First-principles data

| compound | system | method | remark | O K-edge absorption cross section at the 1st of 2 peaks [Mb] | O K-edge XAS intensity at the top of peak 2 of 2 (as a cross section) [Mb] |
|---|---|---|---|---|---|
| amorphous InGaZnO4 of low density (5.24 g/cm³) | O atom (of a hydroxyl; neighbours Zn at 2.03 Å (which has 4 O), Zn at 2.11 Å (4 O), Zn at 2.12 Å (4 O); H at 0.971 Å; 0.97 Å from the defect) at interstitial H (charge +1; as a hydroxyl; nearest metals Zn at 2.5 Å, Zn at 2.6 Å, Zn at 2.6 Å, In at 2.7 Å and In at 3.2 Å), 1 eV broadening, energy scale calibrated to ZnO's measured peak | LAK with a full core hole on r²SCAN geometries | not checked against measurements; a learned potential made the glass; includes a lasting rearrangement of the glass | 1.30 | 1.18 |